r2SCAN+rVV10 gives the reaction AsH3(g) + CH3* → AsH2* + CH4(g) (exchange with a surface group; the molecule's H atom bonds to the surface group's C atom, and the rest of the molecule stays on the surface) at a surface Ga atom on otherwise clean GaAs(110) (a neighbouring As bears H, 1.35 nm² cell) a Bader charge of the reacting Ga atom at the transition state of 0.89 e, a Bader charge of the reacting C atom at the transition state of -0.42 e, a Bader charge of the reacting As atom at the transition state of 0.35 e and a Bader charge of the reacting H atom at the transition state of 0.13 e.
r2SCAN+rVV10 predicts that the reaction NH3(g) + C2H5* → NH2* + C2H6(g) (exchange with a surface group; the molecule's H atom bonds to the surface group's C atom, and the rest of the molecule stays on the surface) at a surface Ga atom on otherwise clean (11$\bar{2}$0)-oriented GaN surface (with an H-terminated N neighbour, 1.14 nm² supercell) has a Bader charge of the reacting Ga atom at the transition state of 1.63 e, a Bader charge of the reacting C atom at the transition state of -0.40 e, a Bader charge of the reacting N atom at the transition state of -1.21 e and a Bader charge of the reacting H atom at the transition state of 0.38 e.